Computed values

| crystal | system | method | remark | result |
|---|---|---|---|---|
| diamond (C) | germanium-sulfur pair (Ge_C–S_C), q = -1, S = 1/2, approximate Cs symmetry | r²SCAN on HSE06 geometries | - | total spin population on the C atoms 0.74 electrons; total spin population on the Ge atoms 0.01 electrons; total spin population on the S atoms 0.26 electrons |
| 4H-SiC | magnesium-scandium pair (Mg_Si–Sc_Si), 4H, charge state +1, S = 2, Si(h) and Si(k) sites, approx. Cs symmetry | HSE06 hybrid DFT | the ground state is unsure | total spin population on the C atoms 3.60 electrons; total spin population on the Mg atoms 0.16 electrons; total spin population on the Sc atoms 0.13 electrons; total spin population on the Si atoms 0.11 electrons |